According to r²SCAN+rVV10, the reaction P=O + NH3 → P(NH2)-OH of one molecule with one P=O bond in glassy phosphosilicate network of composition Si32P4O74 with 0.125 P atoms per Si (at one 1.46 Å bond picked as typical, with the attacked P bonded to O at 1.46, O at 1.55, O at 1.57 and O at 1.58 Å, and the double bond's O to 1 P, with the molecule beside it, before it reacts) (remark: the glass is a bond-switching model; other bonds change too) has a partial charge of the attacked phosphorus from Bader analysis of 3.76 e, a double-bond O Bader charge of -1.48 e, an atoms-in-molecules (AIM) net charge of the molecule's nitrogen of -1.31 e and a Bader charge q(H) of the transferred atom of 0.46 e.

According to DD-r²SCAN, Ta(Si) in beta-Si3N4 (most stable configuration of each charge state) (remark: not checked against measurements) has a V_rel (q = 0) of 10.5 Å3.

At the r²SCAN+rVV10 level, monoclinic Hf0.5Zr0.5O2 (P21/c) (in-plane lattice fixed to the polar phase's (001) plane at +1% biaxial strain, most stable orientation of this phase, one Hf16Zr16O64 special quasirandom structure) shows a monoclinic angle β of 99.0 degrees, a V per cation of 34.79 Å3 and an average biaxial film stress σf (compressive negative) of 3.6 GPa.

At the PBE0-D3(BJ)//ωB97X-D3(BJ) level, gaseous Ir(EtCp)2 (name: bis(ethylcyclopentadienyl)iridium) (remark: not checked against measurements) shows an IE_v of 4.49 eV, an IP_ad of 3.73 eV, an EA_adiab of 0.51 eV and a vertical detachment energy (VDE) of the anion of 1.31 eV.

According to scalar-relativistic r²SCAN, an isolated pair of neutral F and Tl atoms (lowest electronic state found) has an energy separation of the two lowest-lying electronic configurations found at an internuclear distance of 0.25 Å of 0.64 eV, an energy separation of the two lowest-lying electronic configurations found at an internuclear distance of 0.3 Å of 0.76 eV, an energy separation of the two lowest-lying electronic configurations found at an internuclear distance of 0.35 Å of 0.59 eV, an energy separation of the two lowest-lying electronic configurations found at an internuclear distance of 0.4 Å of 0.74 eV, an energy separation of the two lowest-lying electronic configurations found at an internuclear distance of 0.6 Å of 0.85 eV and an energy separation of the two lowest-lying electronic configurations found at an internuclear distance of 1 Å of 0.40 eV.

At the ωB97M-V level, the gas-phase reaction SiClI3 → SiClI + I2 (remark: this method missed its lab check on main-group barriers; spin-contaminated) shows an activation enthalpy at 298 K (one step) of 305.1 kJ/mol and a single-step activation entropy at 298 K and 1 bar of 19 J/(mol K).

According to r²SCAN+rVV10//rev-vdW-DF2, CH4 on Pt(111) (remark: the same calculation in rev-vdW-DF2 missed its lab check on binding energies) has a ΔG of adsorption at 200 °C and a pressure of 10 Pa, harmonic adsorbate model of 0.61 eV, a ΔG of adsorption at 300 °C and a pressure of 10 Pa, harmonic adsorbate model of 0.76 eV and a ΔG of adsorption at 400 °C and a pressure of 10 Pa, harmonic adsorbate model of 0.92 eV.

According to r²SCAN, Rh on Si's site paired with one Si vacancy in Rh2Si (Pnma) (remark: this method missed its lab check on diffusion in compounds; a lower path may exist) has a Q∥c (formation plus migration), stoichiometric crystal at 300 °C of 5.60 eV.

According to ωB97X-D3(BJ), gaseous YBr⁻ (doublet, anion of: yttrium monobromide) has a d(Y–Br) of 2.679 Å.

At the GGA-PBEsol level, the L12 Al3Sc(111) / 4 atomic planes of hcp Ti(0001) / L12 Al3Sc(111) junction (stack order bottom-up, domain matching of 1:4:1 surface cells, strains within 1%, close-packed directions coincident, electrodes aligned) (remark: the same calculation in r2SCAN missed its lab check; an idealized interface) shows an interfacial work of adhesion between Ti and the overlying Al3Sc of 3.56 J/m².

At the HSE level, Pb on Hf's site in HfO2 (Pca21) (remark: spin-orbit coupling matters here, and is left out; the host's gap may be too narrow) shows a trap level Et − Ev (0/2-) of 3.15 eV and a trap depth Ec − Et (0/2-) of 2.92 eV.

At the LDA on r²SCAN+rVV10 geometries level, a free-standing (211) film of 4 cation layers cut from antipolar orthorhombic (Pbca) ZrO2 (indexed on a 10.1 × 5.3 × 5.1 Å cell, bare) (remark: not checked against measurements) shows an E_surf (mean of both faces) of 1.44 J/m², a ΔE_tot w.r.t. the bulk P21/c phase of 536.5 meV per cation, an E(parent bulk) − E(monoclinic P21/c bulk) of 26.4 meV per cation and a size of the vacuum-level shift from one face to the other of 0.00 eV.